First-principles data

an antiparallel bilayer of HfS2 midway between AbC AcB and AbC BaC stacking, under a vertical pressure of 2 GPa, sites lettered from the bottom, anions in capitals by optB86b-vdW (remark: not checked against measurements; sensitive to the choice of valence shells) => energy (enthalpy) relative to AbC AcB stacking 22.44 meV per unit cell, interlayer spacing between the facing atomic planes 2.879 Å
an antiparallel bilayer of SnSe2 midway between AbC AcB and AbC BaC stacking, under a vertical pressure of 2 GPa, sites lettered from the bottom, anions in capitals by optB86b-vdW (remark: not checked against measurements; sensitive to the choice of valence shells) => energy (enthalpy) relative to AbC AcB stacking 49.23 meV per unit cell, interlayer spacing between the facing atomic planes 2.758 Å
AbC CbA-stacked bilayer HfSe2 with antiparallel layer orientation, compressive normal stress of 8 GPa across the layers, letters run bottom to top, capital letters denote anions by HSE06-D3(BJ) on r2SCAN+rVV10 geometries (remark: not checked against measurements; sensitive to the layer spacing, which this method didn't relax) => energy (enthalpy) relative to AbC AcB stacking 409.14 meV per unit cell
antiparallel bilayer of PtS2 with its upper layer shifted 5/12 of the cell's long diagonal from AbC CbA stacking, under a vertical pressure of 4 GPa, sites lettered from the bottom, anions in capitals, AbC AcB is at 1/3 by r2SCAN+rVV10 (remark: not checked against measurements) => energy (enthalpy) relative to AbC AcB stacking 30.10 meV per unit cell, interlayer spacing between the facing atomic planes 2.599 Å, electrostatic potential step (vacuum above minus below) 109.8 mV
an antiparallel bilayer of PtSe2 midway between AbC AcB and AbC BaC stacking, under a vertical pressure of 4 GPa, sites lettered from the bottom, anions in capitals by optB86b-vdW (remark: not checked against measurements; sensitive to the choice of valence shells) => energy (enthalpy) relative to AbC AcB stacking 67.45 meV per unit cell, interlayer spacing between the facing atomic planes 2.585 Å
an antiparallel bilayer of SnS2 in AbC CbA stacking, under a vertical pressure of 2 GPa, sites lettered from the bottom, anions in capitals by HSE06-D3(BJ) on r2SCAN+rVV10 geometries (remark: not checked against measurements; sensitive to the layer spacing, which this method didn't relax) => energy (enthalpy) relative to AbC AcB stacking 212.51 meV per unit cell